rev-vdW-DF2 predicts that P(CH3)3 adsorbed on Cu(111) (remark: this method missed its lab check) has an adsorption energy (negative if bound) of -1.46 eV and a formation energy (against CH4(g), PH3(g) and H2(g)) of -0.12 eV. B2GP-PLYP-D3(BJ)//ωB97X-D3(BJ) gives the gas-phase dissociative electron attachment e⁻ + Ru(EtCp)Et(CO) → RuEt(CO)⁻ + EtCp (remark: not checked against measurements; a ground state's spin is unsure) a thermochemical threshold energy at 0 K of 3.17 eV. scalar-relativistic Hartree-Fock gives an isolated system of one neutral zirconium atom and one neutral niobium atom (lowest electronic state found, head-on collision, by centre-of-mass energy) (remark: not checked against measurements) a distance of closest approach (at 3000 eV) of 0.4685 Å. HSE06 ΔSCF on r2SCAN+rVV10 geometries gives a C atom (in C12H31MoN4; bonded to 3 H and N; one of 4 alike) of the adsorbed product of the step O-H* + Mo(NtBu)2(NMe2)2 → O-Mo(NtBu)(NHtBu)(NMe2)2* on α-cristobalite SiO2(101) with 4.9 single silanols per nm² (coverage 0.61 per nm²) (remark: its lab check passed, but had no case like this; the product may have lower forms) a core-level C 1s binding energy (from the vacuum level of the adsorbate-free surface, calibrated to one measured line) of 290.67 eV. HSE06 (partly with r2SCAN force constants) + T-matrix and Boltzmann transport gives C on O's site in MgO (Fm-3m) (charge -2, no free-carrier scattering) (remark: the same calculation in r2SCAN missed its lab check on dopants that give free carriers; the defect's scattering is probably a little low) a threshold defect concentration (lowering the lattice thermal conductivity at 300 K by 10%) of 5.7e+19 cm⁻³. one-shot HSE06 on r2SCAN+rVV10 orbitals and geometries predicts that a slab model of the orthorhombic Pca21 HfO2 (011) surface (free-standing, 8 cation layers) (polar axis c, with 1 × (O replaced by N on the positive face and H⁺ added on the negative face) per 37 Å² cell) (remark: not checked against measurements) has a surface energy (mean of both faces, relative to the crystal and free NH3 and H2O at 0 K) of 1.80 J/m², an energy relative to the bulk monoclinic (P21/c) phase and free NH3 and H2O at 0 K of 593.8 meV per cation and an energy of the crystal that it was cut from relative to the bulk monoclinic (P21/c) phase of 71.9 meV per cation. ωB97M-V/SMD//B3LYP-D4 predicts that the second transition state in the aqueous cleavage of the Si-C bond of Si(CH2SiH3)F2-CH2SiH3 (a cluster model of SiC or SiCO) by acid hydrolysis with H3O⁺ (3 further explicit waters, etchant at 1 mol/L, direct path with no adduct; at this point: Si-O forms, Si-C breaks and H transfer) has a Si-C Wiberg bond order (bond to the leaving group) of 0.57, an intrinsic atomic orbital charge on the central Si of 1.92 e, an intrinsic atomic orbital charge on the leaving C of -1.04 e and a Si-O Wiberg bond order (forming bond) of 0.04. HSE06-D3(BJ)//r2SCAN+rVV10 gives the reaction O-H* + Ti(OiPr)4 → O-Ti(OiPr)3* + iPrOH (first ligand exchange) on hydroxylated anatase TiO2(001) surface with a terminal OH density of 4.7 nm⁻² (1.28 nm² cell) (remark: r2SCAN+rVV10 missed its lab check on barriers; a barrierless path may exist; a lower path may exist) an activation barrier (from the adsorbed state) of 0.21 eV, a transition-state energy (relative to the separated reactants) of -1.51 eV, a reverse barrier (from the adsorbed products) of 0.07 eV and an overall barrier (largest rise from any state to a later one, desorption included) of 0.89 eV. transition-state theory on optB88-vdW//r2SCAN+rVV10 gives the reaction Ge-H* + SiMe3(NMe2) → Ge-SiMe3* + HNMe2 (SiMe3(NMe2) = (dimethylamino)trimethylsilane) on Si0.5Ge0.5(100), with OH on each dimer's Si and H on its Ge, on alternate sides of the row (1.22 nm² cell, gas at 10 Pa) (remark: r2SCAN+rVV10 missed its lab check on sticking probabilities; one random arrangement of the alloy; with estimated vibrations) a log10 of the rate constant of the reaction from the adsorbed state in s⁻¹ (250 °C) of -0.4. r2SCAN + Kubo-Greenwood on PBEsol geometries predicts that a random distribution of silicon vacancies in CoSi2 (Fm-3m) (2.9 per 100 lattice sites, or 4% of the Si sites, atoms at rest, averaged over directions) (remark: not checked against measurements) has a residual resistivity of 57.1 μΩ cm and a residual resistivity per defect concentration of 20 μΩ cm per % of sites. r2SCAN+rVV10 gives In-site Ta in In3AlAs4 (P-43m) (an ordered alloy) a distance from the Ta atom to its nearest neighbour, As (charge +2) of 2.50 Å, a displacement of the Ta atom from the lattice site (charge +2) of 0.02 Å, a distance from the Ta atom to its nearest neighbour, As (charge +1) of 2.53 Å, a displacement of the Ta atom from the lattice site (charge +1) of 0.01 Å, a distance from the Ta atom to its nearest neighbour, As (charge 0) of 2.55 Å and a displacement of the Ta atom from the lattice site (charge 0) of 0.00 Å. r2SCAN predicts that cation–anion codoped Pca2₁ ZrO2 (Sc on 6.25% of cation sites, F on 3.12% of anion sites) (stress-free, one quasi-random Zr30Sc2O62F2 cell, single domain, axis 1 the long one and 3 along the polarization as counted from fluorite) (remark: not checked against measurements) has a piezoelectric constant d33 of -1.6 pm/V, a piezoelectric constant d31 of -3.8 pm/V, a piezoelectric constant d32 of -2.9 pm/V, a piezoelectric constant d15 of -4.0 pm/V, a piezoelectric constant d24 of 7.8 pm/V and a piezoelectric constant d33,f of a clamped film (along c) of -3.58 pm/V. r2SCAN-D4//ωB97X-D3(BJ) gives the gas-phase dissociation GeMe(OMe) → GeMe + OCH3 (remark: not checked against measurements) a bond dissociation energy at 0 K of 3.71 eV. RPBE//rev-vdW-DF2 gives CH3CH2CH2CH2 on Si-terminated C54-TiSi2(111) (remark: the same calculation in rev-vdW-DF2 missed its lab check) a formation energy (against CH4(g) and H2(g)) of 3.14 eV. PBEsol gives Mg and W co-doped wurtzite AlN (37.5% and 12.5% of cation sites, respectively) (stress-free, one quasi-random Al24Mg18W6N48 cell) (remark: not checked against measurements) a lattice constant a of 3.282 Å and a lattice constant c of 4.981 Å. r2SCAN+rVV10 gives Y on Ge's site in cristobalite-like GeSe2 (I-42d) a distance from the Y atom to its nearest neighbour, Se (charge +1) of 2.71 Å, a displacement of the Y atom from the lattice site (charge +1) of 1.89 Å, a distance from the Y atom to its nearest neighbour, Se (charge -1) of 2.72 Å and a displacement of the Y atom from the lattice site (charge -1) of 0.03 Å. r2SCAN+rVV10 predicts that AP-stacked bilayer HfSe2 along the sliding path from AbC AcB to AbC BaC (at -2% biaxial strain, sites lettered from the bottom, anions in capitals) (remark: not checked against measurements) has a lattice constant (fixed at the lone layer's with this strain) of 3.673 Å, a change in the electrostatic potential step (vacuum above minus below) of -142.1 mV, a switchable 2D polarization (half the magnitude of the change in the vertical dipole per area) of 0.629 pC/m, an interlayer binding energy of 17.39 meV/Å², a sliding barrier of 12.56 meV per unit cell and a sliding barrier per area of 1.075 meV/Å². PBE0-D3(BJ)//ωB97X-D3(BJ) gives the gas-phase ion-pair formation e⁻ + SeH(OEt) → SeH⁻ + OEt⁺ (rearranged) + e⁻ (remark: not checked against measurements) a thermochemical threshold energy at 0 K of 6.33 eV. HSE06-D3(BJ)//r2SCAN+rVV10 gives the reaction MoCl5 → MoCl4* + Cl* at a full inhibitor layer of isopropanol (bound by iPrOH + OH* → C3H7O* + H2O; 3.6 per nm²), less one molecule per cell, on a-Al2O3 with an OH site density of 7.2 sites/nm² (1.11 nm² cell) (remark: not checked against measurements; a product has no bond to the surface, and might desorb; a surface atom is drawn up, over an unknown barrier; one patch of a glass that a learned potential made; other bonds change too; the slab has a lower form) a reaction energy (from the separated reactants to the adsorbed products) of -2.15 eV. PBEsol on r2SCAN+rVV10 geometries gives a slab model of the orthorhombic Pca21 ZrO2 (100) surface (free-standing, 6 cation layers) (polar axis c, 1×2 cell, bare, doped with 2 Y for Zr and 1 O vacancy per 51 Å² cell, dopants in the second cation layer) (remark: not checked against measurements; the doped film is only metastable) a solution energy (taking up bixbyite Y2O3 and giving off monoclinic ZrO2) of 0.409 eV per Y and a change on doping in the vacuum-level step (face near the dopants minus far face) of -0.37 eV. RPBE on r2SCAN geometries predicts that Ni migration by the vacancy mechanism in Ta2C (P-3m1) (on Ta's site, paired with a vacancy of Ta) (remark: the same calculation in r2SCAN missed its lab check) has an activation energy of diffusion at a fixed vacancy concentration of 2.35 eV. harmonic transition-state theory on r2SCAN+rVV10//rev-vdW-DF2 predicts that the reaction cyclo[CH2CH2CH2CH2CH2CH]* → cyclo[CH2CH2CH2CH2CHCH]* + H* on Mo/N-terminated β-Mo2N(001) (remark: the same calculation in rev-vdW-DF2 missed its lab check on barriers) has a log10 of the forward rate constant in s⁻¹ (200 °C) of 8.2, a log10 of the forward rate constant in s⁻¹ (300 °C) of 9.2, a log10 of the forward rate constant in s⁻¹ (400 °C) of 9.9 and a log10 of the backward rate constant in s⁻¹ (300 °C, per site at unit coverages) of 6.8. HISS predicts that a vacancy–vacancy defect pair (Vac_{O}–Vac_{O}) in β-Ga2O3 (C2/m) (on the O site with 3 Ga neighbours at a mean 1.91 Å and the O site with 3 Ga neighbours at a mean 1.87 Å, net spin 0 μB at charge +2 and 1 μB at charge +1) (remark: one charge is never the lowest (negative U); the host also self-traps holes; from an extrapolated curve; such barriers missed their lab check, and real ones can be far lower) has a Marcus capture barrier (hole capture at charge +1) of 1.54 eV. rev-vdW-DF2 predicts that Mo(PhMe) adsorbed on Mo(110) has a shortest bond from adsorbate Mo to surface Mo of 2.39 Å, a shortest bond from adsorbate C to surface Mo of 2.21 Å, a longest C-C bond length within the adsorbate of 1.50 Å, a Mo-C bond length within the adsorbate of 2.50 Å and a Mo-H bond length within the adsorbate of 2.13 Å. HSE06 on r2SCAN geometries gives a Zn atom (bonded to 5 O; to 4 O without the defect; 3.40 Å from the defect) at an O vacancy (charge +2; the missing O was bonded to 2 In and 1 Zn; nearest metals In at 2.2 Å, Zn at 2.4 Å, In at 2.4 Å, In at 3.1 Å and Zn at 3.2 Å) in amorphous In-Ga-Zn oxide (In:Ga:Zn = 2:1:1) (remark: such values missed their lab check; a learned potential made the glass) a quadrupole coupling C_Q of ⁶⁷Zn of -25.0 MHz. r2SCAN ΔSCF gives the nearest metal to an H on metal at an O vacancy holding one H (charge -1; with two electrons trapped on metals) in amorphous InGaZnO4 of low density (5.53 g/cm³) (remark: not checked against measurements; a learned potential made the glass; without the cell's charged background, about 0.2 eV higher per unit of positive charge; some sites may ionize in a larger cell; some sites aren't minima in HSE06; some sites include a lasting rearrangement of the glass; most sites are probably less stable than at charge +1) a core-level Ga 2p binding-energy shift (relative to its element's mean in the defect-free film, mean over 14 sites where that is Ga) of -0.02 eV, a core-level Ga 2p binding-energy shift (relative to its element's mean in the defect-free film, lowest of 14 sites where that is Ga) of -0.44 eV and a core-level Ga 2p binding-energy shift (relative to its element's mean in the defect-free film, highest of 14 sites where that is Ga) of 0.83 eV. harmonic transition-state theory on rev-vdW-DF2 gives SiH3OC(CH3)(CHC(CH3)(O))(a) fragmentation to acac(a) + SiH3(a) on (011)-oriented IrSi with a terminating layer of Si (axes chosen so that b < a < c) (acac: acetylacetonate) (remark: this method missed its lab check on barriers; a lower, chelated state may have been missed; the path may rise further; it probably has a faster way to split; only an estimate, as no saddle converged; further bonds break past the saddle) a log10 of the forward rate constant in s⁻¹ (200 °C) of 2.9, a log10 of the forward rate constant in s⁻¹ (300 °C) of 4.8 and a log10 of the forward rate constant in s⁻¹ (400 °C) of 6.1. r2SCAN+rVV10 with PBEsol's Born charges and ε∞ predicts that CaHfO3 perovskite ((110) film at +2% biaxial strain, space group Pnma, pseudocubic axes a ≤ b, single domain at 0 K and fixed strain) (remark: not checked against measurements) has a mean static permittivity of 32.2, a static permittivity normal to the film of 24.1, a static permittivity along a of 23.7, a static permittivity along b of 23.7 and a static permittivity along c of 49.1. r2SCAN predicts that wurtzite Al0.67Sc0.33N with P on 4.17% of the anion sites (stress-free, one quasi-random Al32Sc16P2N46 cell, single domain) (remark: not checked against measurements) has an elastic constant C11 of 300 GPa, an elastic constant C12 of 144 GPa, an elastic constant C13 of 118 GPa, an elastic constant C33 of 234 GPa and an elastic constant C44 of 95 GPa. RPBE//rev-vdW-DF2 gives the reaction CH2CH* + O* → CH2C* + OH* on Ni(111) an activation barrier from the separately adsorbed reactants of 1.09 eV. rev-vdW-DF2 gives SiF on Rh(211) (1.07 nm² cell) a work function (7.5 per nm²) of 6.35 eV, a mean Bader charge per adsorbate (7.5 per nm²) of 0.68 e, a work function (9.4 per nm²) of 6.36 eV, a mean Bader charge per adsorbate (9.4 per nm²) of 0.69 e, a work function (11.2 per nm²) of 6.45 eV and a mean Bader charge per adsorbate (11.2 per nm²) of 0.69 e. r2SCAN-D4/SMD//B3LYP-D4 gives the aqueous cleavage of the B-N bond of B(OH)2-NHB(NH2)2 (a cluster model of boron nitride) by OH⁻ (3 further explicit waters, etchant at 1 mol/L, associative path) (remark: this method missed its lab check) a Gibbs energy barrier at 25 °C (largest rise from the reactants or any minimum reached first) of 56.8 kJ/mol and a log10 of the Eyring rate per bond in s⁻¹ (25 °C, 1 mol/L of etchant) of 2.8.